## Nb2CSb (space group P63/mmc), on the lattice of Hf2CSb
r²SCAN results
remark: doubtful
ρ(300 K): 104 micro-ohm cm

## CaMg6In2 (space group P4/mmm, tetragonal)
r²SCAN results
K0: 40 GPa

## ordered Al0.2Ga0.8P0.8Sb0.2 (space group R3m, rhombohedral)
PBEsol results
VRH shear modulus G: 41.82 GPa
VRH Young's modulus: 105.7 GPa
elastic stiffness c11: 134.3 GPa
elastic stiffness c12: 46.20 GPa
elastic stiffness c13: 38.84 GPa
elastic stiffness c33: 154.9 GPa

## B2Al3N3P2 (space group R3m)
BLYP results
average DOS within approximately ±0.2 eV of the Fermi level: 0.108 states/eV per atom

## Ti3V3C2N4 (space group P3m1, trigonal)
r²SCAN results
formation energy: -1.3 eV/atom

## rhombohedral perovskite BiAlO3, ε_biax = +2.4% in the (11-20) plane
DD-RSH-CAM results
calculated direct band gap: 5.197 eV

## ordered KMg0.5Cd0.5Sb (space group P-4m2, tetragonal)
PET-OMAD-S (machine-learned potential) results
average volume per atom: 31 Å³ per atom

## PbGe3O8 (space group Cmmm, orthorhombic), lattice parameters set to SnGe3O8 values
HSE06 results
calculated direct band gap: 2.687 eV

## Heusler Ru2MnGa (space group Fm-3m, cubic)
rev-vdW-DF2 results
remark: not the ground state
lowest ω_opt(Γ) (< 0 if imaginary): 222.4 cm-1

## LaSb2O4Br (space group P4/mmm, tetragonal)
LDA results
elastic stiffness c13: 39.40 GPa
elastic stiffness c33: 94.87 GPa
elastic stiffness c44: 29.08 GPa
Hill-averaged Poisson ratio: 0.270
aggregate compressional wave velocity VP: 4.578 km/s
isotropic aggregate VS: 2.571 km/s

## Hf2ZrTiN4 (space group Pmmm)
TM results
remark: doubtful: it includes the strain energy of another functional's geometry
formation energy: -1.9 eV/atom

## Ru3Cu2Al5 (space group P4/mmm, tetragonal)
r²SCAN results
ρ(300 K): 12 micro-ohm cm

## LaCo2B2 (space group I4/mmm, tetragonal), at a pressure of 3 GPa
optB88-vdW results
average volume per atom: 13 Å³ per atom

## La3Al4Ge2 (space group P-62m, hexagonal)
HSE06 results
calculated Eg: 0.0 eV

## Na2YGaS4 (space group I-4, tetragonal)
G0W0+BSE results
binding energy of the first direct exciton: 0.714 eV
spectral position of the lowest-energy bright exciton: 3.980 eV
n_BSE(589 nm): 2.126

## Rh2Ga2Ge (space group P-3m1, trigonal), lattice parameters set to Co2Ga2Ge values
r2SCAN+rVV10 results
average DOS within approximately ±0.2 eV of the Fermi level: 0.320 states/eV per atom